DFT results

compound, space group, system, functional, remark, result
hexagonal close-packed Lu, -, -, r2SCAN+SOC, -, average DOS within approximately ±0.2 eV of the Fermi level 1.564 states/eV per atom; average band velocity magnitude at E_F 3.105 10⁵ m/s
hexagonal SnGe2Si3C6, P-62m, -, rVV10, -, formation energy per atom 0.7 eV atom⁻¹
WSe2, -, "neutral vacant selenium site (VSe) in a sheet, 36-site supercell", DFT-PBEsol, -, thickness t measured between outermost atomic centres 3.527 Å; mean outward relaxation of the nearest neighbours around the defect -0.050 Å; maximum host-atom displacement Δr_max 0.151 Å
wolframite-type MnMoO4, P2/c, -, DFT-PBEsol, not the ground state, lattice constant a 4.674 Å; cell parameter along the b axis 5.663 Å; c lattice constant 4.929 Å
monoclinic PbSb2O3S3, Cm, -, DFT-r2SCAN, -, lattice constant a 5.887 Å; cell parameter along the b axis 9.908 Å; c lattice constant 5.886 Å
InBTeF4, F-43m, "As substituting for Te, 1 in 4", revPBE, doubtful: it includes the strain energy of another functional's geometry, energy of substitution 1.4 eV
Co2Ni2Cu, Immm, -, DFT-PBEsol, -, average volume per atom 11 Å³/atom
GaS, -, "antimony incorporated on the sulfur sublattice (SbS) in a sheet, on 1 of 18 sublattice sites", DFT-HSE06, doubtful, electron affinity 5.6 eV
vacancy-ordered double perovskite Rb2PtCl6, -, "neutral vacant chlorine site (VCl), 36-site supercell", DFT-PBE, -, theoretical maximum gap around the Fermi energy 0.732 eV; theoretical HOMO-LUMO gap 0.732 eV
orthorhombic ordered W0.5Mo0.5O3, Pmn21, -, DFT (LDA), -, theoretical electronic band gap 1.2 eV
monoclinic ZnAl2Se4, C2, -, DFT-PBEsol, -, average electron effective mass 0.18 m₀
CdO, Fm-3m, "(001) surface, 11.8 Å film", DFT-HSE06, -, electron affinity 4.7 eV
SrTiO3, P4/mmm, "neutral Sr vacancy, under +1.5% of biaxial strain in the (001) plane, 30-atom cell", DFT (LDA), doubtful, total magnetic moment per cell 0.257 μ_B; maximum local spin moment 0.023 μ_B
β′-AgCd(110), -, 7.0 Å thick film, r2SCAN+D3(BJ), doubtful: it includes the strain energy of another functional's geometry, surface energy per unit area 1.1 J/m2
trigonal SrCa2F6(10-10), P-3m1, 10.2 Å thick film, HSE06@PBE, -, electron affinity 1.2 eV
KFeSe2, C2/c, "(001) surface, 5.2 Å film", DFT-PBE, not the ground state, maximum local spin moment 2.442 μ_B
monoclinic AlBAs2(110), C2/m, 3.5 Å thick film, DFT (LDA), -, VBM depth below vacuum 5.1 eV
MgP2SnS6, C2, "sheet, 1 layer", r2SCAN+rVV10, -, VBM depth below vacuum 5.8 eV
monoclinic Ti4AlSi3, Pm, "gallium incorporated on the silicon sublattice (GaSi) (site 2 of 3), x_Ga = 16.7%", DFT-r2SCAN, -, average DOS within approximately ±0.4 eV of the Fermi level 0.534 states/eV per atom
o-HfO2(100), Pca21, 7.8 Å thick film, DFT (LDA), -, VBM depth below vacuum 7.4 eV
monoclinic Sn4GeCSi10, Pm, -, GFN1-xTB (tight binding), -, shear modulus (VRH average) 30.36 GPa; modulus of elasticity (Hill average) 79.38 GPa; max. Γ phonon freq. (computed cell) 741.6 cm-1; alloy formation enthalpy from the R3m parent compounds Sn2GeSi5 and Sn2CSi5 -35.62 meV atom⁻¹
orthorhombic CaBi2(001), Cmcm, 9.0 Å thick film, DFT (LDA), -, average DOS within approximately ±0.2 eV of the Fermi level 0.439 states/eV per atom
half-Heusler MnPtSn, F-43m, "Zn substituting for Mn, 1 in 8", DFT-PBEsol, -, lattice constant a 6.129 Å; average distance from the impurity site to the 4 nearest atoms 2.651 Å; ΔV_atom/V_atom 0.402 %
orthorhombic Cd2SeSO8, Amm2, -, DFT (LDA), doubtful: it includes the strain energy of another functional's geometry, formation energy per atom -1.3 eV atom⁻¹